compound	theory	remark	result
β-AlGaO3/β-Al0.75In0.25GaO3 on β-AlGaO3(001)	a dielectric-dependent hybrid with spin–orbit coupling	this method failed a lab check: barrier for holes	valence-band offset (first layer minus the second layer) -0.141 eV
interface of Ge with In₀.₀₆₂₅Al₀.₈₁₂₅Ga₀.₁₂₅As, strained to GaAs (110)	HSE06 with spin–orbit coupling	-	valence-band offset (first layer minus the second layer) 1.07 eV; calculated Eg(first layer) 0.711 eV; calculated Eg(second layer) 1.90 eV
interface of Mg₀.₁₈₇₅Zn₀.₈₁₂₅Se with Ge, strained to Ge (110)	HSE06 with spin–orbit coupling	-	valence-band offset (first layer minus the second layer) -1.69 eV; calculated Eg(first layer) 2.50 eV; calculated Eg(second layer) 0.716 eV
interface of β-Ga₁.₇₅In₀.₂₅O₃ with β-Ga₁.₂₅Al₀.₇₅O₃, strained to β-Al₀.₂₅Ga₁.₇₅O₃ (010)	a dielectric-dependent hybrid with spin–orbit coupling	this method failed a lab check: barrier for holes	valence-band offset (first layer minus the second layer) -0.0725 eV